Calculated properties

At the HSE06 level, a 2D sheet of BN shows a theoretical band gap of 5.63 eV.
According to PBEsol, a cadmium-for-aluminum substitution (site 2 of 2) in monoclinic ordered In0.6Al0.4P0.2As0.8 (Cm) (site fraction 1/6) has a lattice constant a of 7.237 Å, a lattice constant b of 4.182 Å, a lattice constant c of 17.16 Å, a mean distance from the doped site to its 4 nearest neighbours of 2.622 Å and a change in volume per atom of 0.985 %.
At the PET-OMAD-S (machine-learned potential) level, TaNbAsP (Imm2) (remark: without LO-TO splitting) shows a highest zone-center phonon frequency of 373 cm-1.
At the PBEsol level, a 2D sheet of trigonal PtS2 (P-3m1) (1L) shows an electron affinity of 4.62 eV.
According to PBE, P substituting for Se in BaMgSe2 (R-3m) (1 in 14) has a substitution energy of 2.65 eV.
According to PBEsol, a neutral magnesium monovacancy (site 3 of 3) in monoclinic Mg6ZnO7 (C2/m) (42-atom supercell) has a mean outward shift of the defect site's first shell of neighbours of 0.141 Å and a largest shift of a host atom of 0.188 Å.
At the PBE level, a neutral zinc-on-mercury antisite defect in orthorhombic ordered Mg0.5Hg0.25Zn0.25O (Amm2) (32 atoms per supercell, pure elements as reference) shows a formation energy of -2.61 eV.
According to PBEsol, the (100) surface of orthorhombic Ti2Mo2CN3 (Imm2) (film thickness 7.2 Å) has a surface energy of 2.87 J/m2.
According to LDA, a 2D sheet of monoclinic ZrTi2SnS8 (P2) (1L) (remark: doubtful: the cell's symmetry or starting geometry may have kept it from a lower structure) has an electron affinity of 6.18 eV.
According to PBE, the (11-20) surface of rhombohedral ordered In0.5Al0.5P0.5Sb0.5 (R3m) (film thickness 8.6 Å) has an ionization energy of 5.07 eV.
At the rev-vdW-DF2 level, a lead-for-platinum substitution in rhombohedral PtAu4 (R-3m) (site fraction 1/7) shows a density of states within about 0.4 eV of the Fermi level of 0.359 states/eV per atom.
According to PBEsol, the (110) surface of orthorhombic ScVSi4 (F222) (film thickness 8.3 Å) has a mean distance to the nearest neighbour of 2.470 Å, a distance between the film's outermost nuclei of 7.049 Å and a shortest distance between two atoms of 2.393 Å.